Ta2N (P-31m), Rh migration by the interstitial mechanism
functional: r²SCAN
remark: not checked against measurements; a lower, disordered structure isn't counted
migration barrier within the (001) plane: 1.36 eV
Em (3D): 2.38 eV
solution energy at the highest saddle point, relative to bulk Rh: 6.89 eV

TaSi2 (P6222), vacancy-mediated zirconium diffusion, substitutional on the Ta site, paired with V_Ta
functional: RPBE on r2SCAN geometries
remark: not checked against measurements; an upper bound; activation energies built on it missed their lab check
activation energy for migration in the [001] direction: 5.38 eV
Em (3D), upper bound: 5.42 eV
highest saddle-point energy for solute jumps, relative to the most stable solute–vacancy pair: 4.48 eV

MoC (P-6m2), interstitial platinum diffusion
functional: RPBE on r2SCAN geometries
remark: not checked against measurements
migration barrier within the (001) plane: 1.63 eV
Em (3D): 3.09 eV
solution energy at the highest saddle point, relative to bulk Pt: 11.14 eV
energy of the true interstitial relative to the lowest-energy configuration, in which it occupies a host site: 1.18 eV
migration barrier for purely interstitial diffusion, without occupying a host lattice site: 2.23 eV

RhSi (Pnma), vacancy-mediated ruthenium diffusion, substitutional on the Rh site, paired with a Rh vacancy, b < a < c setting
functional: RPBE on r2SCAN geometries
remark: not checked against measurements; activation energies built on it missed their lab check
activation energy for migration in the [010] direction: 2.63 eV
upper-bound migration barrier for diffusion in the (001) plane: 2.76 eV
Em (3D), upper bound: 3.40 eV
highest saddle-point energy for solute jumps, relative to the most stable solute–vacancy pair: 2.63 eV

Ni3Si (Pm-3m), Fe migration by the interstitial mechanism
functional: optB86b-vdW on r2SCAN geometries
remark: not checked against measurements
migration barrier within the (001) plane: 0.28 eV
Em (3D): 1.22 eV
solution energy at the highest saddle point, relative to bulk Fe: 4.14 eV
energy of the true interstitial relative to the lowest-energy configuration, in which it occupies a host site: 0.13 eV
migration barrier for purely interstitial diffusion, without occupying a host lattice site: 0.99 eV

TaC (Fm-3m), vacancy-mediated bismuth diffusion, substitutional on the C site, paired with V_C
functional: optB86b-vdW on r2SCAN geometries
remark: not checked against measurements; activation energies built on it missed their lab check
Em (3D): 4.02 eV
highest saddle-point energy for solute jumps, relative to the most stable solute–vacancy pair: 3.77 eV

NbN (P-6m2), Zn migration by the interstitial mechanism
functional: RPBE on r2SCAN geometries
remark: not checked against measurements
migration barrier within the (001) plane: 2.79 eV
Em (3D), upper bound: 3.78 eV
solution energy at the highest saddle point, relative to bulk Zn: 11.03 eV

Ti2CN (I41/amd), V migration by the interstitial mechanism, an ordered alloy
functional: RPBE on r2SCAN geometries
remark: not checked against measurements
activation energy for migration in the [100] direction: 0.64 eV
Em (3D): 0.97 eV
solution energy at the highest saddle point, relative to bulk V: 7.63 eV

Al3Ti (I4/mmm), vacancy-mediated rhenium diffusion, Re substituting for Al together with an Al vacancy as the initial state, whose lowest-energy solute-vacancy complex places Re on an Ti site
functional: optB86b-vdW on r2SCAN geometries
remark: not checked against measurements; activation energies built on it missed their lab check
migration barrier within the (001) plane: 1.50 eV
Em (3D), upper bound: 2.01 eV
highest saddle-point energy for solute jumps, relative to the most stable solute–vacancy pair: 1.50 eV

NiSi2 (Fm-3m), vacancy-mediated silver diffusion, Ag substituting for Ni together with an Ni vacancy as the initial state, whose lowest-energy solute-vacancy complex places Ag on an Si site
functional: PBEsol on r2SCAN geometries
remark: not checked against measurements; an upper bound; activation energies built on it missed their lab check
Em (3D): 3.40 eV
highest saddle-point energy for solute jumps, relative to the most stable solute–vacancy pair: 3.17 eV

Ti (P63/mmc), vacancy-mediated lanthanum diffusion, substitutional on the Ti site, paired with V_Ti
functional: r²SCAN
remark: not checked against measurements
migration barrier within the (001) plane: 1.26 eV
Em (3D), upper bound: 1.32 eV
highest saddle-point energy for solute jumps, relative to the most stable solute–vacancy pair: 1.26 eV
binding energy of the solute–vacancy pair (positive values mean binding): 1.21 eV

TaTiN2 (I41/amd), interstitial beryllium diffusion, ordered alloy
functional: optB86b-vdW on r2SCAN geometries
remark: not checked against measurements
activation energy for migration in the [100] direction: 1.65 eV
Em (3D): 1.76 eV
solution energy at the highest saddle point, relative to bulk Be: 5.44 eV

RuSi (Pm-3m), vacancy-mediated potassium diffusion, substitutional on the Si site, paired with V_Si
functional: optB86b-vdW on r2SCAN geometries
remark: not checked against measurements; activation energies built on it missed their lab check
Em (3D): 1.50 eV
highest saddle-point energy for solute jumps, relative to the most stable solute–vacancy pair: 1.32 eV

TiN (Fm-3m), interstitial osmium diffusion
functional: optB86b-vdW on r2SCAN geometries
remark: not checked against measurements
Em (3D): 0.89 eV
solution energy at the highest saddle point, relative to bulk Os: 11.72 eV

Ti2N (P42/mnm), vacancy-mediated chromium diffusion, substitutional on the Ti site, paired with V_Ti
functional: RPBE on r2SCAN geometries
remark: not checked against measurements; activation energies built on it missed their lab check
migration barrier within the (001) plane: 2.32 eV
Em (3D), upper bound: 2.32 eV
highest saddle-point energy for solute jumps, relative to the most stable solute–vacancy pair: 2.32 eV

CuAl2 (I4/mcm), Pt migration by the vacancy mechanism, starting from Pt on Al's site and a vacancy of Al, whose lowest pair has Pt moved to Cu's site
functional: RPBE on r2SCAN geometries
remark: not checked against measurements; activation energies built on it missed their lab check
activation energy for migration in the [001] direction: 0.87 eV
Em (3D), upper bound: 0.98 eV
highest saddle-point energy for solute jumps, relative to the most stable solute–vacancy pair: 0.88 eV

AlRu (Pm-3m), vacancy-mediated calcium diffusion, substitutional on the Al site, paired with V_Al
functional: PBEsol on r2SCAN geometries
remark: not checked against measurements; an upper bound; activation energies built on it missed their lab check
Em (3D): 3.72 eV
highest saddle-point energy for solute jumps, relative to the most stable solute–vacancy pair: 2.49 eV

TiB2 (P6/mmm), vacancy-mediated potassium diffusion, substitutional on the Ti site, paired with V_Ti
functional: PBEsol on r2SCAN geometries
remark: not checked against measurements; activation energies built on it missed their lab check
migration barrier within the (001) plane: 5.24 eV
Em (3D), upper bound: 8.09 eV
highest saddle-point energy for solute jumps, relative to the most stable solute–vacancy pair: 1.43 eV

VN (P-6m2), Pd migration by the vacancy mechanism, on V's site, paired with a vacancy of V
functional: optB86b-vdW on r2SCAN geometries
remark: not checked against measurements; a structure wasn't relaxed in its final electronic state; activation energies built on it missed their lab check
migration barrier within the (001) plane: 3.09 eV
Em (3D), upper bound: 3.09 eV

ZrB2 (P6/mmm), Be migration by the interstitial mechanism
functional: PBEsol on r2SCAN geometries
remark: not checked against measurements
migration barrier within the (001) plane: 1.20 eV
Em (3D): 1.67 eV
energy of the true interstitial relative to the lowest-energy configuration, in which it occupies a host site: 0.00 eV
migration barrier for purely interstitial diffusion, without occupying a host lattice site: 1.20 eV

diffusion of the pair of substitutional C and a vacancy on Si sites in bulk C54 TiSi2
functional: r²SCAN
remark: this method missed its lab check
migration energy: 1.34 eV

diffusion of the pair of substitutional S and a vacancy on Si sites along the (103)[010] symmetric tilt grain boundary in C11b MoSi2
functional: GGA-PBEsol
remark: not checked against measurements
energy barrier to migration along [010]: 1.92 eV
energy barrier to migration along [-301]: 2.39 eV
lowest activation energy for migration along the boundary minus that in the bulk: 0.80 eV
migration barrier in the easiest direction minus the bulk's, plus the segregation energy: -0.52 eV

HfN (Fm-3m), vacancy-mediated osmium diffusion, substitutional on the N site, paired with V_N
functional: r²SCAN
remark: not checked against measurements; activation energies built on it missed their lab check
Em (3D): 3.21 eV
highest saddle-point energy for solute jumps, relative to the most stable solute–vacancy pair: 2.20 eV

ZrSi2 (Cmcm), interstitial aluminum diffusion, lattice parameters ordered b > a > c
functional: optB86b-vdW on r2SCAN geometries
remark: not checked against measurements
migration barrier within the (010) plane: 1.46 eV
Em (3D), upper bound: 3.48 eV
solution energy at the highest saddle point, relative to bulk Al: 3.99 eV

HfSiO4 (I41/amd), interstitial manganese diffusion, path: the lowest for long-range travel along one line, charge +3
functional: r²SCAN
remark: not checked against measurements
migration barrier: 0.71 eV
activation volume for migration (positive when the barrier increases with pressure): 0.7 Å3

TiC (Fm-3m), vacancy-mediated rhodium diffusion, substitutional on the C site, paired with V_C
functional: RPBE on r2SCAN geometries
remark: not checked against measurements; activation energies built on it missed their lab check
Em (3D): 2.35 eV
highest saddle-point energy for solute jumps, relative to the most stable solute–vacancy pair: 2.35 eV

diffusion of the O interstitial or interstitialcy along the (10-11) twin boundary in WC-type TaN
functional: GGA-PBEsol
remark: not checked against measurements
energy barrier to migration along [1-210]: 3.47 eV
energy barrier to migration along [10-1-2]: 3.47 eV
lowest activation energy for migration along the boundary minus that in the bulk: -0.13 eV
migration barrier in the easiest direction minus the bulk's, plus the segregation energy: -3.35 eV

Ti3SiC2 (P63/mmc), interstitial iridium diffusion
functional: RPBE on r2SCAN geometries
remark: not checked against measurements
migration barrier within the (001) plane: 0.52 eV
Em (3D), upper bound: 9.05 eV
solution energy at the highest saddle point, relative to bulk Ir: 0.70 eV

Ti5Si3 (P63/mcm), vacancy-mediated antimony diffusion, Sb substituting for Ti together with an Ti vacancy as the initial state, whose lowest-energy solute-vacancy complex places Sb on an Si site
functional: optB86b-vdW on r2SCAN geometries
remark: not checked against measurements; an upper bound; activation energies built on it missed their lab check
activation energy for migration in the [001] direction: 2.31 eV
Em (3D), upper bound: 3.11 eV
highest saddle-point energy for solute jumps, relative to the most stable solute–vacancy pair: 0.60 eV

GaP, interstitial ruthenium diffusion, path: the lowest for long-range travel, charge 0
functional: r²SCAN
remark: not checked against measurements
migration barrier: 0.84 eV
activation volume for migration (positive when the barrier increases with pressure): 8.3 Å3
biaxial strain sensitivity of the activation energy for migration, (001) plane, tension positive, signed minimum over orientations: -55 meV/%
strain derivative of the migration barrier for biaxial strain in the (001) plane (tensile positive), maximum over orientations: -47 meV/%
lower limit over orientations of the slope of hopping barrier versus tensile strain, uniaxial loading along [110]: -44 meV/%
highest change in migration barrier per unit tensile strain over all orientations, uniaxial stress along [110]: -10 meV/%

TiRu (Pm-3m), vacancy-mediated sodium diffusion, substitutional on the Ti site, paired with V_Ti
functional: optB86b-vdW on r2SCAN geometries
remark: not checked against measurements; an upper bound; activation energies built on it missed their lab check
Em (3D): 2.50 eV
highest saddle-point energy for solute jumps, relative to the most stable solute–vacancy pair: 1.43 eV

zinc-blende ZnS (F-43m), Cr migration by the interstitial mechanism, path: the lowest for long-range travel, charge +1
functional: r²SCAN
remark: not checked against measurements
migration barrier: 0.54 eV
activation volume for migration (positive when the barrier increases with pressure): 4.3 Å3
slope of migration energy vs. tensile biaxial strain in the (001) plane: -17 meV/%
lower limit over orientations of the slope of hopping barrier versus tensile strain, uniaxial loading along [110]: -21 meV/%
highest change in migration barrier per unit tensile strain over all orientations, uniaxial stress along [110]: 3 meV/%